Computed values

Formula; Space group; System; Theory; Remark; Result
trigonal YOF; -; yttrium-site bismuth (Bi_{Y}); DD-RSH-CAM; -; "distance between Bi and its nearest neighbor O in the +2 charge state 1.98 angstrom; bismuth displacement from the lattice site in the +2 charge state 0.15 angstrom; distance between Bi and its nearest neighbor O in the +1 charge state 2.12 angstrom; bismuth displacement from the lattice site in the +1 charge state 0.19 angstrom; distance between Bi and its nearest neighbor O in the 0 charge state 2.14 angstrom; bismuth displacement from the lattice site in the 0 charge state 0.11 angstrom"
otherwise H-terminated Si(001)-2×1; -; band of the bend of GeH bonded to Ge and two Si (2 modes per cell) at the reacting site after the step SbH3(g) → SbH2* + H* (at the two atoms of one dimer (bare Ge and bare Ge)), 2.4 nm² cell; PBEsol; "not checked against measurements; another conformer than in r2SCAN+rVV10; the product may have lower forms"; IR intensity per cell with the field normal to the surface 0.4 km/mol
Σ3 (111) symmetric tilt grain boundary about the [1-10] axis in CsCl-type NiAl, with Sn substituting for Al; -; 1.76 solute atoms per nm²; r2SCAN + Landauer transport; "this method missed its lab check on pure metals' clean boundaries; may not be converged"; "impurity-induced excess boundary resistance (resistance × area) 0.004 fΩ m²; ASR (area-specific resistance) 0.703 fΩ m²; average electron reflection coefficient 43.2 %; Landauer conductance divided by cross-sectional area 0.6139 ×10¹⁵ S/m²"
bare m-HfO2(001) surface; -; "C atom (bonded to 3 H and C; one of 2 alike) of intact adsorbed AlMe2(OiPr), coverage 0.95 per nm²"; r2SCAN ΔSCF on r2SCAN+rVV10 geometries; "its lab check passed, but had no case like this; the surface is metastable, as it has a lower form; at best metastable, as a reacted form is lower; a bond of the surface opens"; C 1s BE (vs. E_vac of the adsorbate-free surface, one-point calibration to experiment) 290.11 eV
Nb2N; P-31m, trigonal; carbon interstitial defect (C_{i}), another low site, C takes a site of N and pushes that atom out, C next to 6 Nb, host N displaced off the lattice sites, 0.03 Å from the nearest ideal N site; r2SCAN+rVV10 on rescaled r2SCAN geometries; "not checked against measurements; the lowest interstitial has a host atom off its site, which may take a high barrier to reach"; E − E_min, E_min being r2SCAN's most stable C site (6 Nb neighbours, host N off its ideal sites), without zero-point correction 0.09 eV
amorphous Ga2O3; -; "O atom (bonded to 3 Ga; 3.04 Å from the defect) at interstitial H (charge +1; as a hydroxyl; nearest metals Ga at 2.3 Å, Ga at 2.4 Å, Ga at 2.7 Å, Ga at 2.7 Å and Ga at 3.0 Å)"; HSE06 on r2SCAN geometries; "such values missed their lab check; a learned potential made the glass"; ¹⁷O quadrupolar coupling constant C_Q 3.39 MHz
4H-SiC(0001) with a monolayer of OH (one on each top Si site); -; "W atom (in F5W; bonded to 5 F, and to O of the surface) of the adsorbed product of the step O-H* + WF6 → O-WF5* + HF, coverage 1.02 per nm²"; r2SCAN on r2SCAN+rVV10 geometries; "an idealized termination; the product may have lower forms"; W Bader charge (ground state) 3.37 e
a-SiOₓ (x = 1.5, Si44O66 model); -; one Ar atom, at one cell's bottleneck, in a ring of 10 Si and 9 O atoms, centred 2.53 Å from the nearest atom of the undisturbed glass, closest contact Ar to O 2.73 Å, at the transition state; r2SCAN+rVV10; the glass is a bond-switching model; "net Bader charge of the argon atom 0.00 e; maximum displacement magnitude among the glass matrix atoms 0.22 angstrom; strain energy of the glass network 0.16 eV"
alpha-Al2O3; -; tungsten interstitial defect (W_{i}), net spin 1 μB at charge +1 and 0 μB at charge 0; r2SCAN; -; "configuration coordinate displacement ΔQ for the +1/0 transition 1.01 amu^½ Å; maximum ionic displacement between the +1 and 0 charge states 0.06 angstrom"
substitutional C on an O site near the amorphous Al2O3/amorphous In3GaZn2O8 interface; -; 5.3 Å into the amorphous In3GaZn2O8 from interface 1; r2SCAN; "one site in one model; shallow levels aren't counted; includes a wider rearrangement of the stack"; equilibrium charge state over the entire bandgap of amorphous In3GaZn2O8 6 e
SiH2Cl2* dissociation into SiH2Cl* and Cl* on Si-terminated Mo3Si(110) with 5.9 preadsorbed I atoms per nm²; -; 1.35 nm² cell; r2SCAN+rVV10//rev-vdW-DF2; "not checked against measurements; an adsorbed state may be short-lived"; ΔE of reaction with adsorbates at infinite separation 1.42 eV
(0001) surface of β-Si3N4 covered with NH2 (6.0 nm⁻²) and NH (6.0 nm⁻²); -; "reaction Ga-N-H* + AlCl3 → Ga-N-AlCl2* + HCl (next cycle's ligand exchange; following N-H* + GaMe3 → N-GaMe2* + CH4 and then N-GaMe2* + NH3 → N-GaMe(NH2)* + CH4 and then N-GaMe(NH2)* + NH3 → N-Ga(NH2)2* + CH4; the grafted Ga is bonded to one N and one NH2 of the surface), 1.50 nm² cell"; RPBE//r2SCAN+rVV10; "not checked against measurements; other bonds change too"; "ΔE_rxn (separated reactants → separated products) -0.23 eV; ΔE_rxn from separated reactants to products still adsorbed on the surface -1.69 eV; volatile by-product desorption energy 1.45 eV"
regular Sn-O bond near the interface of amorphous SiO2 on rutile SnO2(101); -; 0.8 Å into the rutile SnO2 from interface 1, total charge 0, reaction: Sn-O + H2 → Sn-H + H-O; RPBE; "one path at one site in one model; the bonds that change differ from those named; not checked against measurements"; "IS energy referenced to the separated reactants, neutral site and gas-phase H2 2.24 eV; TS energy referenced to the separated reactants, neutral site and gas-phase H2 2.76 eV; final-state energy on the reaction path, measured from the unreacted neutral site and isolated H2 1.18 eV"
amorphous In-Ga-Zn oxide (In:Ga:Zn = 1:3:2); -; "Ga atom (with a share of the trapped electrons; neighbours O at 1.87, 2.02 and 2.03 Å; nearest metal Zn at 2.43 Å; 2.48 Å from the defect) at interstitial H (charge -1; as a hydroxyl; nearest metals Ga at 2.5 Å, Zn at 2.5 Å, Zn at 2.6 Å, Ga at 2.7 Å and In at 2.9 Å)"; HSE06 on r2SCAN geometries; "such values missed their lab check; a learned potential made the glass; metals trap two of the electrons, and in HSE06 such forms are almost never as stable as charge +1; includes a lasting rearrangement of the glass"; "gallium-71 quadrupolar coupling C_Q -43.3 MHz; asymmetry parameter of the nuclear quadrupole interaction 0.07"
monoclinic ZrO2; P21/c, monoclinic; zirconium-site manganese (Mn_{Zr}), net spin 4 μB at charge -1 and 5 μB at charge -2; DD-r2SCAN; -; "(-/2-) defect level above the top of the valence band 3.03 eV; (-/2-) defect level below the bottom of the conduction band 2.98 eV"
substitutional As at a Si dangling-bond site with two C and one N back bonds near the nitrided SiO2/4H-SiC(11-20) interface; -; 0.7 Å into the 4H-SiC from interface 2; TASK; "one site in one model; one charge is only metastable; the same calculation in HSE06 missed its lab check"; "+1/0 CTL referenced to the 4H-SiC VBM -0.39 eV; 0/-1 CTL referenced to the 4H-SiC VBM 3.73 eV; 0/-2 CTL referenced to the 4H-SiC VBM 3.62 eV; -1/-2 CTL referenced to the 4H-SiC VBM 3.50 eV"
an N dangling bond (backed by two Ga and one Al) with added H near the interface of Si3N4 on the polar faces of Al0.25Ga0.75N; -; 1.1 Å into the Al0.25Ga0.75N from interface 2, the N face, (000-1), of Al0.25Ga0.75N against Si3N4; HSE06; "one site in one model; shallow levels aren't counted; a lower structure may be missing"; q (E_VBM ≤ EF ≤ E_CBM, Al0.25Ga0.75N) 0.00 e
Cu substituted for Mo at the coincidence interface of tetragonal MoSi2(110) and the N-terminated wurtzite AlN(000-1) surface; -; one solute atom per 0.71 nm², matched at 4:9 surface cells, rotated by 0.1°, AlN strained by -2.8% and -3.1%; r2SCAN; "not checked against measurements; an idealized interface, with no sites tried inside the AlN"; energy of the solute at its most stable segregation site minus that on a substitutional site in bulk MoSi2 -2.47 eV
a free-standing (0001) film of 6 cation layers cut from wurtzite (P63mc) GaN; -; 2×2 cell, with 1 × (F⁻ added on the positive face and H⁺ added on the negative face) per 35 Å² cell; r2SCAN+rVV10; "not checked against measurements; the relaxation didn't fully converge; without spin, though a triplet is lower in r2SCAN+rVV10; it may have no barrier to the lower form; only metastable"; "⟨dM–N⟩ for μ_3-N at the negative polar surface 1.87 angstrom; mean Bader charge qB of nitrogen with 3 cation neighbours at the negatively polarised face -1.45 e; avg. NH–cation bond length (CN 3, negative polar face) 1.95 angstrom; mean net charge from Bader analysis of NH with 3 cation neighbours on the polarisation's negative face -1.06 e"
the reaction CoCp2(g) + Si2H6(g) → CoSi2(s) + 5 C2H2(g) + 3 H2(g); -; -; r2SCAN+rVV10//rev-vdW-DF2; this method missed its lab check, putting depositions too far uphill; "reaction energy from total electronic energies 9.00 eV; Gibbs reaction energy at 200 °C, all gases at 1 bar each 4.40 eV; Gibbs reaction energy at 300 °C, all gases at 1 bar each 3.55 eV; Gibbs reaction energy at 400 °C, all gases at 1 bar each 2.69 eV"
RuSi; Pm-3m, cubic; in compression along [110], other stresses relaxed; RPBE; past the first instability in r2SCAN; "compressive Cauchy stress at a compressive strain of 10% 32.6 GPa; compressive Cauchy stress at a compressive strain of 12% 36.9 GPa; compressive Cauchy stress at a compressive strain of 13.1% 37.2 GPa; compressive Cauchy stress at a compressive strain of 13.6% 37.1 GPa; compressive Cauchy stress at a compressive strain of 14% 36.7 GPa; compressive Cauchy stress at a compressive strain of 14.5% 36.2 GPa"
As on the Ga site near the interface of Al2O3 on As-terminated In0.5Ga0.5As(001); -; 5.4 Å into the In0.5Ga0.5As from interface 2, the lower As-terminated (001) face of In0.5Ga0.5As against Al2O3, at a site bonded to 4 As; r2SCAN; "one site in one model; not converged with the cell's size; the same calculation in HSE06 missed its lab check"; U_eff (q = -1) -0.44 eV
a Ge dangling bond (backed by two Si and one Ge) with added F near the interface of SiO2 on relaxed Si0.75Ge0.25(001); -; 1.4 Å into the Si0.75Ge0.25 from interface 1; HISS; "one site in one model; shallow levels aren't counted; a lower structure may be missing"; q (E_VBM ≤ EF ≤ E_CBM, Si0.75Ge0.25) 0.00 e
amorphous In-Ga-Zn-O (In:Ga:Zn = 3:2:1); -; 36 In atoms, defect-free, quenched sample 7; r2SCAN; "not checked against measurements; a learned potential made the glass"; "In 1s XPS binding energy shift from the all-In average (initial-state approximation, mean of the 13 sites coordinated to 5 O) 0.17 eV; In 1s XPS binding energy shift from the all-In average (initial-state approximation, mean of the 22 sites coordinated to 6 O) -0.11 eV"
clean Pd(111); -; "surface Pd atom (bonded to H and 9 Pd, and to Si of the adsorbate; 0.1 Å above the adsorbate-free surface's top heavy atom) beside reacted SiHCl3 (split into Cl3Si (on Pd) and H (on Pd)), coverage 0.95 per nm²"; r2SCAN ΔSCF on r2SCAN+rVV10 geometries; "its lab check passed, but had no case like this; other products may be lower"; "BE(Pd 3d5/2) relative to the Fermi edge with single-line experimental calibration 335.51 eV; XPS chemical shift of Pd 3d5/2 from the substrate component 0.42 eV; initial-state term of ΔEB(Pd 3d5/2) relative to the substrate line -0.10 eV; screening component of the substrate-referenced palladium 3d5/2 binding-energy shift 0.52 eV"
reaction of the OH⁻ anion with GeH2F–SiH3 (model compound for SiGe) that cleaves the Ge–Si linkage in water; -; 3 further explicit waters, etchant at 1 mol/L, associative path; DLPNO-CCSD(T)/CBS//B3LYP-D4 plus ωB97M-V/SMD solvation; "this method missed its lab check; no saddle was found, so a constrained structure stands in for it"; "Gibbs free energy of TS2 (Ge–Si bond cleavage) relative to the separated reactants at 25 °C 90.1 kJ/mol; G(TS3, Ge-O forming) − G(separated reactants) at 25 °C 85.2 kJ/mol"
an intermediate of the gas-phase oxidative addition RhCl(PF3) + SiHCl3 → RhH(SiCl3)Cl(PF3); -; triplet, with both the old and the new bonds; ωB97M-V//ωB97X-D3(BJ); not checked against measurements; enthalpy relative to the separated reactants at 298 K -41.2 kJ/mol
NH2NH* on dmpd-precovered Ru(10-15) (1.2 dmpd/nm²); -; 1.69 nm² cell, dmpd: 2,4-dimethylpentadienyl; optB88-vdW//rev-vdW-DF2; the same calculation in rev-vdW-DF2 missed its lab check on clean surfaces; ΔEf [NH3(g)/H2(g) reference] 0.21 eV
Cd–S bond cleavage in Cd(OH)(H2O)2-SH (a cluster model of CdS) by HCl in aqueous solution; -; 3 further explicit waters, etchant at 1 mol/L, its parts already together, a path on which the metal first binds the new group; LC-ωPBE-D3(BJ)/SMD//B3LYP-D4; "this method missed its lab check; includes the metal's uptake of water; the metal may hold too few waters"; "ΔG(separated reactants → reactant complex) at 25 °C -68.0 kJ/mol; G_rel of the 1st TS (forming Cd–Cl bond, 25 °C, zero at separated reactants) -62.3 kJ/mol; ΔG(separated reactants → intermediate) at 25 °C, with the bond still intact and a new ligand other than water on the metal -85.4 kJ/mol; Gibbs free energy of TS2 (Cd–S bond cleavage) relative to the separated reactants at 25 °C -24.8 kJ/mol; Gibbs free energy change from the separated reactants to the product complex at 25 °C -29.9 kJ/mol"
AlSb (F-43m) with 6.25% of the Sb atoms replaced by C (1.1×10²¹ cm⁻³); -; periodic array of neutral dopants, at the undoped r2SCAN+rVV10 lattice, no spin-orbit coupling; r2SCAN; the same calculation in HSE06 missed its lab check; "hole optical effective mass 0.449 m₀; bare plasma frequency ωp 1.81 eV"
Cr at the Σ9 (114)[1-10] symmetric tilt grain boundary in bcc Mo; -; substituting on the most open Mo site, one solute atom per 0.84 nm²; r2SCAN; this method missed its lab check; impurity segregation energy with respect to the substitutional position in bulk Mo (negative = attractive) -0.22 eV
a-La2Hf2O7; -; reaction La-O + HCl → La-Cl + H-O of one molecule with one La-O bond, at one 2.55 Å bond picked as typical, with the attacked La bonded to 8 O, and the leaving O to 2 Hf and 2 La at angles of 95°, 99° and 129° to the bond; r2SCAN+rVV10; "a learned potential made the glass; other bonds change too; the molecule falls apart with no barrier; the attacked bond doesn't fully break"; reaction-energy zero-point correction ΔZPE (free gas and pristine glass as reference) 0.15 eV